DFT-LDA gives a (110)-oriented film of PbSe (thickness of about 15 Å, with substitution of the outermost Pb by Ge) a work function Φ of 5.20 eV.

GGA-PBE gives the (100) surface of MnGaGe (space group P4/nmm) (9.9 Å film) a work function Φ of 4.50 eV.

GGA-PBEsol predicts that the (010) surface of RuAs4 (space group P21/c) (5.1 Å film) has a work function Φ of 4.56 eV.

WC gives AuAgZn2 (110) (space group Fm-3m) (6.6 Å thick layer) a work function Φ of 4.72 eV.

GGA-PBE predicts that the (110) surface of Fe2CoNiB2 (space group Fmm2) (5.4 Å film) has a work function Φ of 4.46 eV.

rev-vdW-DF2 gives the (001) surface of rock-salt InN (space group Fm-3m) (7.0 Å film) (remark: doubtful) a work function Φ of 4.51 eV.

r²SCAN gives the (100) surface of AgCu2Sn (space group Pmn21) (4.4 Å film) a work function Φ of 4.62 eV.

r²SCAN gives the (11-20) surface of ThHg2 (space group P63/mmc) (9.7 Å film) a work function Φ of 4.10 eV.

GGA-PBEsol gives a (100) film of W4Mo (about 13 Å thick ({211} on the underlying cubic axes)) a work function Φ of 4.44 eV.

GGA-PBEsol gives Sn_{S}^{0} in a sheet of HfSnS2Se2 (calculated in a cell of 36 atoms) (remark: doubtful) a work function Φ of 5.39 eV.

GGA-PBEsol gives Sm2O2Te (101) (space group I4/mmm) (7.5 Å thick layer) a work function Φ of 3.23 eV.

GGA-PBE predicts that Ti2SiGe (010) (space group P-6m2) (7.0 Å thick layer) has a work function Φ of 3.42 eV.